{"formula": "GaAlSe2Te", "sg": "No. 160", "xc": "HSE06+D3(BJ)", "theoretical minimum direct energy gap [eV]": 0.782}
{"formula": "HgGaF5", "sg": "Immm", "xc": "HSE06", "theoretical minimum direct energy gap [eV]": 4.072}
{"formula": "SrPdP6", "sg": "C2/m", "xc": "GLLB-SC", "theoretical minimum direct energy gap [eV]": 0.551}
{"formula": "Cd5Hg2S7", "sg": "No. 119", "xc": "HLE17", "theoretical minimum direct energy gap [eV]": 1.474}
{"formula": "Cu2BaO2", "sg": "No. 141", "case": "uniaxial strain ∥ [001]: +2%", "xc": "B3PW91", "theoretical minimum direct energy gap [eV]": 3.255}
{"formula": "PtTi3S8", "sg": "No. 166", "case": "at p = 3 GPa", "xc": "HSE12s", "theoretical minimum direct energy gap [eV]": 0.666}
{"formula": "C4H4Cl2HgN2O", "sg": "No. 14", "case": "at p = 6 GPa", "xc": "HSE06+D3", "theoretical minimum direct energy gap [eV]": 4.100, "mh* (harmonic average over directions) [m₀]": 4.277}
{"formula": "Al4SrBaO8", "sg": "No. 162", "xc": "HSE06", "theoretical minimum direct energy gap [eV]": 6.205}
{"formula": "GST124 (GeSb2Te4)", "sg": "No. 160", "case": "uniaxial strain ∥ [11-20]: -1.2%", "xc": "LDA", "theoretical minimum direct energy gap [eV]": 0.262}
{"formula": "Li5HF4", "sg": "No. 166", "case": "under biaxial strain of +4.5% in the (0001) plane, other dimensions fixed", "xc": "DD-RSH-CAM", "remark": "doubtful: the k-mesh, or the interpolation on it, may be too coarse", "theoretical minimum direct energy gap [eV]": 9.485}
{"formula": "4H-zinc sulfide", "case": "+3.6% [0001]/[1-100] shear strain", "xc": "PBE0", "theoretical minimum direct energy gap [eV]": 3.882, "lab value": "unstrained ZnS (4H, P63mc): band gap = 3.85 eV"}
{"formula": "CdMg3S3Te", "sg": "R3m", "xc": "HSEsol", "theoretical minimum direct energy gap [eV]": 2.454}